Computed values

Crystal & Space group & Case & measured & Method & Remark & WF [eV] \\
\hline
Cu$_{2}$Ge$_{2}$Th & - & film with its surfaces parallel to the (100) planes, approximately 8 Å thick, indexed in the ordered unit cell, with Au on the outermost Cu sites & - & r²SCAN+SOC & - & 4.59 \\
CaSb$_{2}$ & - & film with its surfaces parallel to the (010) planes, ≈9-Å-thick layer & - & DFT (PBEsol) & - & 3.83 \\
PtAuSn8 & C222 & (100) surface, 12.9 Å film & - & DFT (PBEsol) & doubtful: the cells may differ in a second way, such as a distortion that only some of them made, so their differences needn't come from the stated change & 4.22 \\
W & - & (111) surface plane, 21.1 Å thin film & work function 4.3 eV (single crystal, (111) face, thermionic emission) & DFT (PBE) & - & 4.19 \\
orthorhombic PtSi & Pnma & (010) surface, 5.5 Å film & PtSi (Pnma): work function 4.97 eV & DFT (PBE) & - & 4.79 \\
Ba$_{2}$Sb & No. 139 & (100) surface plane, 7.9 Å thin film & - & DFT-LDA & - & 1.54 \\
NbWSe4 & Cm & sheet, 2 layers & - & DFT (PBE) & - & 5.42 \\
α-CV$_{2}$ & - & (010) surface plane, 8.6 Å thin film & - & DFT (PBE) & - & 3.58 \\
Pd2Au3Ag & C2/m & (100) surface, 4.6 Å film & - & DFT (PBEsol) & doubtful & 5.41 \\
Bi3SbS6 & - & Pb substituting for Bi (site 2 of 3) in a sheet, 1 in 6 & - & revTPSS & doubtful & 6.07 \\
GaLi$_{2}$PTe & No. 123 & (110) surface plane, 7.6 Å thin film & - & r²SCAN+D3(BJ) & - & 4.61 \\
As$_{2}$CoNi & No. 164 & (11-20) surface plane, 5.4 Å thin film & - & DFT (PBE) & - & 4.87 \\